First-principles data

Compound, Symmetry, Case, Method, Remark, Change in unrelaxed cleavage energy per B atom with respect to the pristine crystal [eV], "Ideal cleavage strength (rigid separation, estimated at the opening where the r2SCAN stress peaks) [GPa]", "Peak traction change Δσ_max/σ_max,0 relative to the pure crystal (estimated at the r²SCAN peak opening) [%]"
molybdenum disilicide, "I4/mmm, no. 139", "(001) cleavage through a layer of substitutional B on Si sites, C11b-type structure, B coverage 2.44 nm⁻² (1 per 4 in-plane primitive cells), neutral supercell, cut across a 1.33 Å interplanar gap, both faces Si-terminated", PBEsol on rescaled r2SCAN geometries, not checked against measurements; may be of another magnetic state, 0.14, 36.3, 1.3